{"formula": "tetragonal Co₂ZnGe(110) surface", "sg": "P4/mmm, No. 123", "case": "4.0 Å film", "xc": "DFT (PBEsol)", "work function Φ [eV]": 4.77}